At the ωB97X-D3(BJ) level, the transition state of the gas-phase reaction Mo(MeCp)(CO)(NO) + Si(OH)3(Si(OH)3) → Mo(Si(OH)3)2(MeCp)(CO)(NO) (singlet path; second reactant: a molecular model of an oxygen vacancy, which is an Si-Si bond; surface modeled: silica) (remark: another of the model's groups binds in the highest saddle, which may lie too low) shows a breaking Si-Si bond distance of 2.39 angstrom, a Mayer bond order for the silicon–silicon bond being cleaved of 0.68, a shorter forming Mo-Si bond length of 2.91 angstrom, a Mayer bond order of the shorter incipient Mo-Si bond of 0.27, a Mo···Si distance, longer forming bond of 2.95 angstrom and a longer forming Mo-Si bond, Mayer bond order of 0.30.
At the LAK on r²SCAN geometries level, an In atom (bonded to 5 O and 1 H; to 6 O without the defect; 2.08 Å from the defect) at an O vacancy holding two H (charge +2; as one H on metal and a hydroxyl; the missing O was bonded to 2 In, 1 Ga and 1 Zn; nearest metals In at 2.2 Å, Zn at 2.2 Å, In at 2.3 Å, Ga at 2.3 Å and In at 3.4 Å) in amorphous In-Ga-Zn oxide (In:Ga:Zn = 5:1:3) (remark: such values missed their lab check, which had only other elements; a learned potential made the glass) shows a ¹¹⁵In C_Q of 224 MHz.
At the r²SCAN on HSE06 geometries level, substitutional copper on the boron site in cubic boron nitride (charge +1, spin 3/2, about Td symmetry, nucleus: N with 3 B at 1.54 Å and 1 Cu at 1.80 Å, 1.8 Å from the atom with the most spin, mean of 4 alike) (remark: in a test radical the isotropic part was over 25% off the all-electron value) shows a ¹⁴N isotropic hyperfine coupling constant of 8.16 MHz and a dipolar hyperfine coupling T of ¹⁴N (A∥ = A_iso + 2T) of 5.97 MHz.
According to binary-encounter-Bethe (BEB) theory on G0W0 levels//ωB97X-D3(BJ), gaseous OsF4 (name: osmium tetrafluoride) (remark: not checked against measurements; a ground state's spin is unsure) has a total electron ionization cross section at 100 eV of 9.51 Å², a total electron ionization cross section at 200 eV of 8.68 Å², a total electron ionization cross section at 500 eV of 5.73 Å² and a total electron ionization cross section at 1000 eV of 3.64 Å².